Hg3SSeTe [Imm2] by Stillinger-Weber (force field) → average volume per atom 28.8 A^3/atom
Ga2SeS [P-6m2] by SevenNet-0+D3(BJ) (machine-learned potential) → average volume per atom 23.2 A^3/atom